Simulation summary

Rh self-diffusion along the coincidence interface of Rh(111) with Si-terminated 3C-SiC(111), matched at 4:3 surface cells, rotated by 30°, SiC strained by 0.7% and 0.7% by RPBE (remark: the same calculation in r2SCAN missed its lab check; an idealized interface; may depend on the cell's width) => migration barrier of the Rh self-interstitial (along [-101]) 0.98 eV, migration barrier of the Rh self-interstitial (along [1-21]) 0.98 eV